{"compound": "ordered CuAlSe0.5S0.5Te", "space_group": "C2, monoclinic", "system": "-1.5% uniaxial strain along [010]", "method": "r²SCAN", "computed energy gap [eV]": 1.20}
{"compound": "ordered In0.8Al0.2P0.8Sb0.2", "space_group": "R3m, rhombohedral", "method": "LAK", "hole effective mass m_h* harmonically averaged over directions [m₀]": 0.268}
{"compound": "CoLaO6Po", "space_group": "P312, trigonal", "system": "+4.5% biaxial strain in the (0001) plane", "method": "PBEsol", "strain energy E_s [meV per atom]": 38.75, "average in-plane stress (σ_xx + σ_yy)/2 (tensile > 0) [GPa]": 9.956}
{"compound": "Ag3Ni5", "space_group": "Cmmm, orthorhombic", "system": "on the lattice of Pd5Ag3", "method": "PET-OMat-S (machine-learned potential)", "lowest optical phonon frequency at Γ (imaginary shown as negative) [cm-1]": -35.39}
{"compound": "ordered Cd0.75Zn0.25S", "space_group": "P-43m, cubic", "method": "B3LYP", "computed energy gap [eV]": 2.62}
{"compound": "In3Ga5Se5S3", "space_group": "P3m1", "system": "at 3 GPa", "method": "HSE06+D3(BJ)", "computed energy gap [eV]": 1.47}
{"compound": "LiMg3La2Pd4", "space_group": "C222", "method": "PBEsol", "B_0 [GPa]": 70}
{"compound": "Al3N2P", "space_group": "P3m1, trigonal", "system": "+3% shear strain between [0001] and [11-20]", "method": "r²SCAN", "lowest optical phonon frequency at Γ (imaginary shown as negative) [cm-1]": 70.93}
{"compound": "CMg2Sc6", "space_group": "Fm-3m, cubic", "system": "on the lattice of Mg2Sc6O", "method": "HSE06", "computed energy gap [eV]": 0.00}
{"compound": "LuRbSe2", "space_group": "R-3m, rhombohedral", "method": "PBEsol", "B_0 [GPa]": 41}
{"compound": "LuNaO6Sb2", "space_group": "R3, rhombohedral", "method": "HISS", "computed energy gap [eV]": 3.77}
{"compound": "N2Y", "space_group": "C2/c, monoclinic", "method": "GAM", "electronic density of states near the Fermi level (within about 0.2 eV) [states/eV per atom]": 0.545}
{"compound": "CaGa6Pd", "space_group": "P4/mmm, tetragonal", "method": "MACE-MPA-0 (machine-learned potential)", "B_0 [GPa]": 58}
{"compound": "BeAuVO4", "space_group": "I-4", "method": "SevenNet-l3i5 (machine-learned potential)", "lowest optical phonon frequency at Γ (imaginary shown as negative) [cm-1]": -42.30}
{"compound": "GeMgN2", "space_group": "R-3m, rhombohedral", "method": "PBEsol", "hole effective mass m_h* harmonically averaged over directions [m₀]": 0.694, "modulus of rigidity (Hill average) [GPa]": 152.4, "Hill-averaged Young's modulus [GPa]": 363.8, "elastic constant C11 [GPa]": 454.2, "elastic constant C12 [GPa]": 114.2}
{"compound": "O2SSc2", "space_group": "P-3m1, trigonal", "method": "vdW-DF-cx", "effective mass of electrons [m₀]": 0.80}
{"compound": "PPtSc", "space_group": "P-6m2, hexagonal", "method": "PBEsol", "elastic constant C13 [GPa]": 89.59, "elastic constant C33 [GPa]": 134.9, "elastic constant C44 [GPa]": 56.02, "Hill-averaged Poisson ratio": 0.356, "speed of sound (longitudinal, polycrystalline) [km s⁻¹]": 4.766, "transverse acoustic velocity v_T in polycrystalline form [km s⁻¹]": 2.252}
{"compound": "IrN2SnSr2", "space_group": "Pmmm, orthorhombic", "method": "HSE06", "computed energy gap [eV]": 0.00}
{"compound": "Pt6Si4Zr", "space_group": "P-6m2, hexagonal", "method": "PBEsol", "remark": "without LO-TO splitting", "highest-frequency Γ mode without LO–TO splitting [cm-1]": 452}
{"compound": "In2TaTi3", "space_group": "P4/mmm, tetragonal", "system": "at 7.5 GPa", "method": "HSE06", "atomic volume [Å³/atom]": 17.5}
{"compound": "CuAgHgSnSe2Te2", "space_group": "C2", "system": "-0.8% biaxial strain in the (010) plane", "method": "HSE06", "strain energy E_s [meV per atom]": 0.595, "average in-plane stress (σ_xx + σ_yy)/2 (tensile > 0) [GPa]": -0.417}
{"compound": "Y2InC", "space_group": "R-3m", "method": "AM05", "mean carrier speed at the Fermi energy [10⁵ m/s]": 3.002}
{"compound": "TiNbRu2", "space_group": "C2/m", "method": "r²SCAN", "computed energy gap [eV]": 0.00}
{"compound": "CdGa2HfO6", "space_group": "P-3m1, trigonal", "method": "SevenNet-l3i5+D3(BJ) (machine-learned potential)", "remark": "without LO-TO splitting", "highest-frequency Γ mode without LO–TO splitting [cm-1]": 740}